Simulation summary

crystal, system, theory, remark, minimum Zr–O bond length [Å], length of the longest zirconium–oxygen bond [Å]
hydroxylated (-111) face of monoclinic-phase ZrO2 bearing 4.5 bridging OH groups per square nanometer, "surface Zr atom (bonded to 6 O; 1.4 Å below the adsorbate-free surface's top heavy atom) beside intact adsorbed EtCOOH, coverage 0.75 per nm²", r2SCAN+rVV10, "at best metastable, as a reacted form is lower; a bond of the surface opens", 1.97, 2.21